compound & space group & system & theory & result \\
\hline
NbIr$_2$Al & #225 & - & PET-MAD-S 1.6 (machine-learned potential) & lowest Γ-point phonon frequency excluding acoustic modes (imaginary reported as negative) -66.07 1/cm \\
Sr$_3$Ga$_2$O$_6$ & #139 & - & DFT (PBEsol) & lowest Γ-point phonon frequency excluding acoustic modes (imaginary reported as negative) 83.13 1/cm \\
MgGa$_2$Se$_2$Te$_2$ & #1 & - & PET-OMat-S (machine-learned potential) & lowest Γ-point phonon frequency excluding acoustic modes (imaginary reported as negative) 63.09 1/cm \\
Li$_2$AgAs & #194 & - & HSE06 hybrid DFT & lowest Γ-point phonon frequency excluding acoustic modes (imaginary reported as negative) 24.14 1/cm \\
TiNiCuAl & #216 & under 4 GPa & EAM (force field) & lowest Γ-point phonon frequency excluding acoustic modes (imaginary reported as negative) 175.8 1/cm \\
γ-TiCu & P4/nmm & +3% biaxial strain in the (110) plane, other dimensions held & HSE06 hybrid DFT & lowest Γ-point phonon frequency excluding acoustic modes (imaginary reported as negative) 154.5 1/cm \\
CaAsH & #11 & fixed SrAsH cell & HSE06 hybrid DFT & lowest Γ-point phonon frequency excluding acoustic modes (imaginary reported as negative) 71.19 1/cm \\
CaSbNO$_2$ & #46 & fixed SrSbNO$_2$ cell & DFT (PBEsol) & lowest Γ-point phonon frequency excluding acoustic modes (imaginary reported as negative) -158.9 1/cm \\
Cu$_2$GeSeTe$_2$ & #36 & - & DFT (PBEsol) & lowest Γ-point phonon frequency excluding acoustic modes (imaginary reported as negative) 34.92 1/cm; average lattice thermal conductivity at 300 K 4.966 W/mK; orientation-averaged phonon thermal conductivity at 300 K for isotopically pure material 5.050 W/mK \\
Ga3Al2PAs4 & R3m & -1.6% uniaxial strain along [11-20] & HSE06 hybrid DFT & lowest Γ-point phonon frequency excluding acoustic modes (imaginary reported as negative) 48.59 1/cm \\
Cu2CdSnSSe3 & Cm & +2% uniaxial strain along [010] & DFT (PBEsol) & lowest Γ-point phonon frequency excluding acoustic modes (imaginary reported as negative) 48.59 1/cm \\
TiVGe & P-62m & - & SevenNet-0 (machine-learned potential) & lowest Γ-point phonon frequency excluding acoustic modes (imaginary reported as negative) 105.9 1/cm \\
TiTa$_2$C$_2$ & #71 & - & DFT (PBEsol) & lowest Γ-point phonon frequency excluding acoustic modes (imaginary reported as negative) 161.1 1/cm; total EPC strength λ 0.401; electron mean free path at 300 K 6.064 nm \\
MoPt$_3$ & #59 & -1.6% equibiaxial strain in (100) & MEAM (force field) & lowest Γ-point phonon frequency excluding acoustic modes (imaginary reported as negative) 56.31 1/cm \\
C15 TaV$_2$ & #227 & +1.6% equibiaxial strain in (111) & PET-MAD-S 1.6 (machine-learned potential) & lowest Γ-point phonon frequency excluding acoustic modes (imaginary reported as negative) 140.4 1/cm \\
MgCu2SiS4 & I-42m & +1.5% biaxial strain in the (001) plane & r²SCAN+D3(BJ) & lowest Γ-point phonon frequency excluding acoustic modes (imaginary reported as negative) 87.96 1/cm; ε$_∞$ (isotropic average) 6.077; directionally averaged long-wavelength refractive index 2.465; optical birefringence (extraordinary minus ordinary) 0.053 \\
Si3C & P-3m1 & +1% uniaxial strain along [11-20] & r2SCAN meta-GGA & lowest Γ-point phonon frequency excluding acoustic modes (imaginary reported as negative) 97.97 1/cm \\
Cd$_2$GeSiP$_4$ & #82 & - & r2SCAN meta-GGA & lowest Γ-point phonon frequency excluding acoustic modes (imaginary reported as negative) 67.04 1/cm; average lattice thermal conductivity at 300 K 13.14 W/mK; κ$_{ph}$(300 K) perpendicular to the c axis 13.35 W/mK; lattice thermal conductivity in the c direction at 300 K 12.72 W/mK; orientation-averaged phonon thermal conductivity at 300 K for isotopically pure material 13.49 W/mK \\
MgSeO$_4$ & #82 & +1.5% biaxial strain parallel to (001), zero out-of-plane strain & r2SCAN meta-GGA & lowest Γ-point phonon frequency excluding acoustic modes (imaginary reported as negative) 95.45 1/cm; ε$_∞$ (isotropic average) 2.079; directionally averaged long-wavelength refractive index 1.442; optical birefringence (extraordinary minus ordinary) 0.003 \\
Ca3ZnO4 & Cmmm & -0.8% uniaxial strain along [001] & r2SCAN meta-GGA & lowest Γ-point phonon frequency excluding acoustic modes (imaginary reported as negative) -53.33 1/cm; ε$_∞$ (isotropic average) 3.866; directionally averaged long-wavelength refractive index 1.966 \\
Hf$_3$TiC$_2$N$_2$ & #65 & - & PET-OMat-S (machine-learned potential) & lowest Γ-point phonon frequency excluding acoustic modes (imaginary reported as negative) 95.38 1/cm \\
CaGaSiN & #129 & - & PET-OMAD-S (machine-learned potential) & lowest Γ-point phonon frequency excluding acoustic modes (imaginary reported as negative) 42.41 1/cm \\
Cd$_2$HgZnTe$_4$ & #115 & - & GAM & lowest Γ-point phonon frequency excluding acoustic modes (imaginary reported as negative) 16.83 1/cm \\
RbSrH2F & P4/mmm, No. 123 & - & PET-MAD-S 1.6 (machine-learned potential) & lowest Γ-point phonon frequency excluding acoustic modes (imaginary reported as negative) -26.81 1/cm \\